First-principles data

[PBE] SrBa₃ (Fm-3m), neutral vacant Ba site (VBa) (next to 8 Ba), 32-atom cell, Ba-rich (remark: doubtful: it includes the strain energy of another functional's geometry): energy of formation = 1.8 eV
[r2SCAN] Al2PAs (R-3m), neutral Al-on-P antisite, 52-atom cell, from the pure elements (remark: doubtful: it includes the strain energy of another functional's geometry): energy of formation = 2.1 eV
[PBE+D3(BJ)] t-tellurium, neutral single vacancy (VTe), 27-atom cell, from the pure elements (remark: doubtful): energy of formation = 0.8 eV; vs experimental value: Te (P3121): vacancy formation energy = 0.8 eV (single crystal, approximate, from quenched-in acceptor concentration attributed to vacancies, quenching)
[LDA] AlInB₂P₄ (R3m), neutral vacant In site (VIn), 32-atom cell, from the pure elements (remark: doubtful: it includes the strain energy of another functional's geometry): energy of formation = 0.1 eV
[MACE-MPA-0+D3(BJ) (machine-learned potential)] CdHgS2 (P3m1), neutral S interstitial, 36-atom cell, from the pure elements: energy of formation = 0.9 eV
[PET-MAD-S 1.6 (machine-learned potential)] Sn₂Si₃C₄Ge (Cm), neutral Ge-on-Si antisite (GeSi) (next to 2 C), 30-atom cell, from the pure elements: energy of formation = 0.8 eV
[r2SCAN] sodium ferrite (NaFeO₂) (P4₁2₁2), neutral Li in an interstitial position (Liᵢ), 32-atom cell, from the pure elements (remark: doubtful: it includes the strain energy of another functional's geometry): energy of formation = -0.4 eV
[RPBE] Mg₇SeTe₆ (R-3m), neutral vacant Mg site (VMg) (site 4 of 4), 42-atom cell, from the pure elements (remark: doubtful: it includes the strain energy of another functional's geometry): energy of formation = 2.5 eV
[r2SCAN] GaInAs₂ (P-4m2), neutral vacant In site (VIn) (site 1 of 2), 24-atom cell, from the pure elements (remark: doubtful: it includes the strain energy of another functional's geometry): energy of formation = 3.7 eV
[LDA] TiRhCu2Al8 (P422), neutral O interstitial, 24-atom cell, from the pure elements (remark: doubtful: it includes the strain energy of another functional's geometry): energy of formation = -4.6 eV
[PET-OMAD-S (machine-learned potential)] Cu₂SeTe (Pmm2), neutral Se self-interstitial (Seᵢ), 32-atom cell, from the pure elements (remark: doubtful: it includes the strain energy of another functional's geometry): energy of formation = 1.3 eV
[MACE-MPA-0 (machine-learned potential)] Mg₂GeSiN₄ (Pc), neutral Mg-on-Ge antisite (MgGe), 32-atom cell, from the pure elements: energy of formation = 2.4 eV
[PBE] TaWSe4 (P-6m2), neutral Ta vacancy, 24-atom cell, from the pure elements (remark: doubtful: it includes the strain energy of another functional's geometry): energy of formation = 3.6 eV
[PBE] Fe2Ni (I4/mmm), neutral N interstitial, 27-atom cell, Ni-rich: energy of formation = -0.1 eV
[MACE-MPA-0+D3(BJ) (machine-learned potential)] demicheleite-(Cl) (bismuth thiochloride), neutral S self-interstitial (Sᵢ), 24-atom cell, from the pure elements (remark: doubtful: it relaxed to a cell whose proportions differ from the given one's by over 8%): energy of formation = 1.1 eV
[PET-OMAD-S (machine-learned potential)] SnSi7C6Ge2 (Pm), neutral Sn-on-Si antisite (site 7 of 7), 32-atom cell, from the pure elements: energy of formation = 2.3 eV
[r2SCAN+rVV10] Al₂NiRu (Fm-3m), neutral Ru-on-Ni antisite (RuNi), 32-atom cell, from the pure elements: energy of formation = -0.7 eV
[r2SCAN+D4] Cd3ZnSe2Te2 (P3m1), neutral Te-on-Se antisite (next to 3 Cd and 1 Zn), 32-atom cell, from the pure elements (remark: doubtful: it includes the strain energy of another functional's geometry): energy of formation = 0.5 eV
[LAK] TaWO4 (Cmmm), neutral O vacancy (next to 1 Ta and 2 W), 24-atom cell, from the pure elements (remark: doubtful: it includes the strain energy of another functional's geometry): energy of formation = 4.1 eV
[r2SCAN] SnTiSe₄ (P3m1), neutral vacant Se site (VSe) (site 3 of 4), 24-atom cell, from the pure elements (remark: doubtful: it includes the strain energy of another functional's geometry): energy of formation = 1.6 eV
[vdW-DF-C09] BiSb₃SeTe₅ (Cm), neutral vacant Sb site (VSb) (site 3 of 3), 30-atom cell, from the pure elements (remark: doubtful: it includes the strain energy of another functional's geometry): energy of formation = 1.5 eV
[AM05] Ga3AlN4 (P-43m), neutral Ga-on-Al antisite, 32-atom cell, from the pure elements (remark: doubtful: it includes the strain energy of another functional's geometry): energy of formation = 1.7 eV
[PBEsol] Ta₂BaLi₂O₇ (I4/mmm), neutral vacant Ta site (VTa), 24-atom cell, from the pure elements: energy of formation = 17.8 eV
[PBEsol] Nb₂Ta₂C₃ (R3m), neutral vacant C site (VC) (next to 6 Ta), 28-atom cell, from the pure elements: energy of formation = 1.7 eV